Bis(ethylbenzene)molybdenum adsorbed on a full inhibitor layer of butanal (bound by butanal → C4H8O*; 0.9 per nm²) on amorphous Si3N4 with 4.3 NH2 and 4.3 NH per nm² (1.16 nm² cell) was studied in transition-state theory on optB88-vdW//r2SCAN+rVV10 (remark: not checked against measurements; crowded by its periodic images; one patch of a glass that a learned potential made; the slab has a lower form; with estimated vibrations), where its activation energy for molecular desorption from the Arrhenius equation at 250 °C equals 1.26 eV, its base-10 logarithm of the rate constant for desorption of the intact molecule in s⁻¹ at 150 °C equals 3.4, its base-10 logarithm of the rate constant for desorption of the intact molecule in s⁻¹ at 250 °C equals 6.3 and its base-10 logarithm of the rate constant for desorption of the intact molecule in s⁻¹ at 350 °C equals 8.2.